Calculations on calcium-site bismuth (Bi_Ca) in fluorite CaF2 (site fraction 1/16) with DFT (PBEsol) yield a net spin magnetic moment per cell of 1 μ_B and a highest spin moment of any atom of 0.301 μ_B.

With DFT-LDA, we obtain for a neutral H interstitial in BeO in P63/m (36-atom cell) a net spin magnetic moment per cell of 1 μ_B and a highest spin moment of any atom of 0.234 μ_B.

With HSE06 hybrid DFT, we obtain for Gd substituting for Hf in cotunnite HfO2 in Pnma (1 in 8) (remark: doubtful) a net spin magnetic moment per cell of 6.25 μ_B and a highest spin moment of any atom of 6.906 μ_B.

Calculations on tellurium-site bismuth (Bi_Te) in Cs2TeO3 in P3, no. 143 (site fraction 1/6) with AM05 yield a net spin magnetic moment per cell of 1 μ_B and a highest spin moment of any atom of 0.217 μ_B.